| crystal | symmetry | system | method | remark | result |
|---|---|---|---|---|---|
| added Be atom in a-Si₃N₄ | - | EF halfway between the valence and conduction band edges | DD-PBE0 on r²SCAN geometries | not checked against measurements; a learned potential made the glass; no lower charge was tried; the guest binds to a flaw of the glass in some cells | q of the most stable charge state 2 e |
| Cu(111) (clean surface) | - | Mo atom (in C5MoO5; bonded to 5 C, and to 2 Cu of the surface) of the adsorbed product of the step Mo(CO)6 → Mo(CO)5* + CO*, adsorbed at an areal density of 1.14/nm² | r²SCAN+rVV10 | the product may have lower forms | minimum Mo–C bond length 1.99 Å; largest bonded Mo–C distance 2.06 Å; shortest Mo–Cu bond length to the surface 2.67 Å; maximum Mo–Cu bond distance to the substrate 2.68 Å; height above the topmost non-hydrogen atom of the adsorbate-free surface 2.3 Å |
| gas-phase electron-impact dissociative ionization BH(OH) + e⁻ → H⁺ + B(OH) + 2e⁻ | - | - | ωB97M-V//ωB97X-D3(BJ) | not checked against measurements | thermochemical reaction threshold ΔE(0 K) 15.67 eV |
| step in which adsorbed NH₂ and adsorbed O react to give adsorbed NH and adsorbed OH on Co(0001) | - | - | optB88-vdW//rev-vdW-DF2 | the same calculation in rev-vdW-DF2 missed its lab check | Ea relative to separately adsorbed reactants 0.89 eV |
| initially adsorbate-free monoclinic ZrO₂(1̄11) after uptake of 6.8 HCl per nm² | - | surface area of 1.33 nm² per cell | HSE06//r²SCAN+rVV10 | a rebuilt layer, which a real surface needn't reach | ΔE_vac vs. the unmodified surface (referenced to the potential deep in the slab) 1.67 eV |
| scission of SiHCH₃* into SiCH₃* and H* on Si-terminated MnP-type RhSi(011) (cell axes ordered b < a < c) | - | - | RPBE//rev-vdW-DF2 | - | forward barrier Ea,fwd, referenced to the adsorbed reactant 0.31 eV |
| normal Ga-O bond near the interface of a-Al₂O₃ on a-In₃GaZn₂O₈ | - | 0.4 Å into the amorphous Al2O3 from interface 1, total charge 0, reaction: Ga-O + H2O → Ga-OH + H-O | r²SCAN+rVV10 | one path at one site in one model; may include a change elsewhere in the stack; the products have a lower arrangement; not checked against measurements | formation energy of the final state from the neutral site and gas-phase H₂O 0.38 eV |
| CH3Cl adsorbed on Si-terminated HfSi(210) (axes b < c < a) | - | - | RPBE//rev-vdW-DF2 | the same calculation in rev-vdW-DF2 missed its lab check on binding energies | ΔG of adsorption at 200 °C and a pressure of 10 Pa, harmonic adsorbate model 0.87 eV; ΔG of adsorption at 300 °C and a pressure of 10 Pa, harmonic adsorbate model 1.08 eV; ΔG of adsorption at 400 °C and a pressure of 10 Pa, harmonic adsorbate model 1.30 eV |
| gaseous MoSF2⁻ | - | quartet, anion of: difluorosulfidomolybdenum | PBE0-D3(BJ)//ωB97X-D3(BJ) | - | change in electronic energy from quartet to doublet 0.35 eV |
| the reaction Ru(chd)(CO)* → Ru(chd)* + CO* on Ru(0001) | - | chd: 1,3-cyclohexadiene | harmonic transition-state theory on optB88-vdW//rev-vdW-DF2 | the same calculation in rev-vdW-DF2 missed its lab check on barriers | log10 kf(200 °C) in s⁻¹ 10.0; log10 kf(300 °C) in s⁻¹ 10.7; log10 kf(400 °C) in s⁻¹ 11.3; log10 kb (s⁻¹ per site, unit coverages) at 300 °C 8.6 |
| reaction of H₂SO₄ with WO₂(OH)–OWO₂OH (model compound for WO₃) that cleaves the W–O linkage in aqueous solution | - | +3 explicit H2O, 1 M etchant in already associated form, alternative to the lowest route found, entering ligand binds the metal first | LC-ωPBE-D3(BJ)/SMD//B3LYP-D4 | this method missed its lab check; rough, as a constrained structure stands in for a saddle; the metal has fewer neighbors than in many solids, so may react far more easily than its film; the metal may hold too few waters; ωB97M-V's barriers on metals are below measured ones; forms with a further bridge, which can be much lower, were left out | Δ‡G at 25 °C (greatest increase from the reactants or any preceding local minimum) 56.2 kJ mol⁻¹ |
| heterostructure of two (110)-oriented body-centered cubic tungsten leads separated by 2 atomic planes of (001)-oriented TiN in the rock-salt structure | - | bottom layer first, near-coincidence cell with 15, 12 and 15 surface unit cells, strain no more than 2.2%, twist angles between neighbouring crystals' close-packed directions θ1 = 8°, θ2 = 8° | PBEsol + Landauer transport | the same calculation in r2SCAN missed its lab check on sharp joins of pure metals; an idealized interface | Sharvin-corrected specific resistance 2.03 fΩ m²; mean probability of electron backscattering at the interface 64.3 %; G/A (Landauer) 0.3160 ×10¹⁵ S/m² |
| reaction Ti(NH3)CpCl3* → Ti(NH3)CpCl2* + Cl* on N/Ti-terminated TiN(100) | - | - | rev-vdW-DF2 | - | r(Ti···Cl) of the scissile bond in the transition structure 3.50 Å; imaginary frequency of the transition state (magnitude, rigid slab) 55 1/cm; total net Bader charge of the adsorbed species in the TS geometry -0.95 e; ΔE_ZPE‡ for the forward reaction -0.03 eV |
| gaseous Ir(Me-amd)(CO) | - | name: carbonyl(N,N'-dimethylacetamidinato)iridium | ωB97X-D3(BJ) | - | zero-point vibrational energy 3.838 eV |
| otherwise H-terminated Si(001)-(2×1) | - | reaction CH3* + H* → CH4(g) (recombinative desorption) at neighbouring atoms of two dimers in one row (Si-CH3 and Si-H), A = 2.36 nm² per surface cell | transition-state theory on RPBE//r²SCAN+rVV10 | r2SCAN+rVV10 missed its lab check on barriers; a state with two lone dangling bonds may have a lower, spin-polarized form | log10 of the rate constant in s⁻¹ at 400 °C -8.0; log10 of the rate constant in s⁻¹ at 600 °C -3.1; log10 of the rate constant in s⁻¹ at 800 °C 0.0; log10 of the rate constant in s⁻¹ at 1000 °C 2.1 |
| wurtzite-type AlN doped with calcium on 4.17% of the cation sites and oxygen on 4.17% of the anion sites | - | zero pressure, one Al₄₆Ca₂N₄₆O₂ SQS | r²SCAN | the same calculation in r2SCAN+rVV10 missed its lab check | ε∞ (E ⊥ c) 4.19; εzz^∞ (z ∥ c) 4.37 |
| Ir(111) surface reaction step Zn(C₂H₅)(s) + IrCl₃(s) → Zn(C₂H₅)Cl(s) + IrCl₂(s), with (s) denoting an adsorbed surface species | - | - | r²SCAN+rVV10//rev-vdW-DF2 | the same calculation in rev-vdW-DF2 missed its lab check | Ea relative to separately adsorbed reactants 0.72 eV |
| addition reaction MoO₂Cl₂ + SiH₄ → MoH(O)(SiH₃O)Cl₂ in the gas phase | - | - | ωB97X-D3(BJ) | - | Mo Hirshfeld charge (first reactant) 0.89 e; separation between the Si and H atoms of the second reactant's reacting bond 1.48 Å; second-reactant Mayer bond order for the Si–H bond that undergoes reaction 0.96; q_Hirshfeld(Si) in reactant 2 0.29 e |
| polar o-Hf₀.₅Zr₀.₅O₂ co-doped on the cation sublattice with Al (6.25%) and Ta (6.25%) | - | one Hf₁₄Zr₁₄Al₂Ta₂O₆₄ quasi-random supercell as a single-domain (001) film, equibiaxial strain of -2%, Voigt axes set with 1 on the long axis and 3 on the polarization vector counted from the fluorite structure | r²SCAN+rVV10 | not checked against measurements | stiffness coefficient C11 442 GPa; stiffness coefficient C22 400 GPa; stiffness coefficient C33 410 GPa; stiffness coefficient C23 151 GPa; stiffness coefficient C13 132 GPa; stiffness coefficient C12 189 GPa |
| near-interface hydrogen interstitial in a-HfO₂/ML-WSe₂ | - | 0.3 Å into the monolayer WSe2 from interface 1, bonded to 1 O at charge +1, bonded to 1 Hf at charge -1 | r²SCAN+rVV10 | one site in one model; one charge is only metastable; its depth differs with its charge; the same calculation in HSE06 missed its lab check | defect level (+1/0) above the valence band edge of monolayer WSe₂ 2.22 eV; defect level (0/-1) above the valence band edge of monolayer WSe₂ -0.17 eV |
| gas-phase electron-impact dissociative ionization HfH₂F + e⁻ → H⁺ + HfHF + 2e⁻ | - | - | PBE0-D3(BJ)//ωB97X-D3(BJ) | not checked against measurements; a structure keeps a stray imaginary mode | thermochemical reaction threshold ΔE(0 K) 16.80 eV |
| vacuum-separated HfO₂ (010) slab containing 6 cation layers and constructed from the monoclinic structure (space group P21/c) | - | relaxed in-plane lattice parameters, as-cut surface areas, clean surfaces | one-shot HSE06 on r²SCAN+rVV10 orbitals and geometries | not checked against measurements; the k-mesh can miss a band edge | depth of the bulk conduction band minimum below the mean vacuum level of the two faces 3.23 eV |
| amorphous In-Ga-Zn-O (In:Ga:Zn = 1:2:1) | - | Zn atom (bonded to 3 O; to 4 O without the defect; 2.32 Å from the defect) at an O vacancy holding one H (charge -1; as H on metal; the missing O was bonded to 1 Ga and 3 Zn; nearest metals Zn at 1.7 Å, Zn at 1.8 Å, Zn at 2.3 Å, Ga at 2.8 Å and In at 3.5 Å) | HSE06 on r²SCAN geometries | such values missed their lab check; a learned potential made the glass; metals trap two of the electrons, and in HSE06 such forms are almost never as stable as charge +1 | C_Q (e²qQ/h) of ⁶⁷Zn -53.6 MHz |
| an isolated pair of neutral Zn atoms | - | lowest electronic state found, relative to the separate atoms | scalar-relativistic PBE0 | not checked against measurements | interaction energy at a separation of 2 Å 1.675 eV; interaction energy at a separation of 2.2 Å 0.763 eV; interaction energy at a separation of 2.4 Å 0.323 eV; interaction energy at a separation of 2.6 Å 0.111 eV; interaction energy at a separation of 2.8 Å 0.013 eV |
| amorphous form of In₂O₃ | - | O atom (bonded to 4 In at 2.06 to 2.34 Å), quenched, defect-free, sample ID 3 | LAK on r²SCAN geometries | such values missed their lab check; a learned potential made the glass | ¹⁷O C_Q 2.64 MHz |
| amorphous In-Ga-Zn-O (In:Ga:Zn = 1:3:2) | - | Zn atom (bonded to 5 O; 3.70 Å from the defect) at an O vacancy holding one H (charge +1; as H on metal; the missing O was bonded to 1 In and 2 Ga; nearest metals Ga at 1.9 Å, Ga at 1.9 Å, In at 2.7 Å, Zn at 3.4 Å and In at 3.5 Å) | HSE06 on r²SCAN geometries | such values missed their lab check; a learned potential made the glass | C_Q (e²qQ/h) of ⁶⁷Zn -32.0 MHz |
| CaF₂ | Fm3̄m, cubic | W at an interstitial site | r²SCAN | the spin is unsure; a lower state may be missing; the guest may have taken a host atom's site | number of unpaired electrons (q = +5) 1; local magnetic moment on the W atom in charge state +5, within its PAW sphere 0.86 μB |
| wurtzite Zn0.67Mg0.33O with S on 4.17% of the anion sites | - | stress-free, one quasi-random Zn32Mg16O46S2 cell | r²SCAN+rVV10 | - | mean Born effective charge of Zn, ⊥ c 2.01 e; Z*33(Zn), mean, with axis 3 along c 2.05 e; mean Born effective charge of Mg, ⊥ c 1.91 e; Z*33(Mg), mean, with axis 3 along c 2.01 e; mean Born effective charge of O, ⊥ c -2.00 e; Z*33(O), mean, with axis 3 along c -2.06 e |
| atomic F adsorbed on diamond(100)-(2×1), with one H on each dimer atom | - | coverage 0.99 per nm², reacted: HF (with H from the surface, unbound) | ωB97M-V//r²SCAN+rVV10 | not checked against measurements | reaction energy for chemisorption from the gas, with reaction at the surface (negative = exothermic) -1.63 eV; reactive adsorption energy (against half a free F2 molecule) -0.81 eV |
| gas-phase dissociation Ni(CO)(CNMe)⁻ → Ni(CO) + CNMe⁻ (as loosely held pieces) | - | CNMe: methyl isocyanide | ωB97M-V//ωB97X-D3(BJ) | not checked against measurements | dissociation energy at 0 K 2.41 eV |
| ZB InP | - | Au at the In position, -2 charge state, excluding phonon scattering by free carriers | HSE06 (partly with r²SCAN force constants) + T-matrix and Boltzmann transport | the same calculation in r2SCAN missed its lab check on dopants that give free carriers; the defect's scattering is probably a little low | defect concentration for a 10% reduction in lattice thermal conductivity at room temperature 8.7e+17 cm⁻³; defect concentration for a 50% reduction in lattice thermal conductivity at room temperature 3e+19 cm⁻³ |
| one Br atom on defective freestanding ML h-BN (single V_B) | - | - | HSE06-D3(BJ) on r²SCAN+rVV10 geometries | r2SCAN+rVV10 missed the one such barrier measured; the atom probably desorbs more easily than it passes; partly strain, at r2SCAN+rVV10's lattice constant | energy barrier from its landing spot through the sheet to the opposite side 2.56 eV |